Simulation summary

At the r2SCAN+rVV10 level, a loss peak (mostly the symmetric C-H stretch of CH2 bonded to C and Zn) in the infrared difference spectrum (after less before, reacting groups only, field normal to the surface, 20 cm-1 line width) of the step O-H* + O-ZnEt* → (O)2Zn* + C2H6 (earlier: ZnEt2 binds at O-H and loses Et as C2H6) on amorphous InGaZnO4 with 6.9 OH per nm² (1.2 nm² cell) (remark: not checked against measurements; one small patch, and a learned potential made the glass; the product may have lower forms) shows an IIR lost per cell (one line of equal height) of 11 km/mol. According to r2SCAN+rVV10, a loss peak (mostly the O-H stretch of hydrogen-bonded OH bonded to Si; the higher in wavenumber of 2 such) in the infrared difference spectrum (after less before, reacting groups only, field normal to the surface, 20 cm-1 line width) of the step Hf-O-H* + InMe3 → Hf-O-InMe2* + CH4 (earlier: HfCl4 binds at O-H and loses Cl as HCl, then H2O replaces the grafted group's Cl with OH, releasing HCl (three times)) on α-cristobalite SiO2(101) with 4.9 single silanols per nm² (1.6 nm² cell) (remark: not checked against measurements; the product may have lower forms) has an IIR lost per cell (one line of equal height) of 380 km/mol.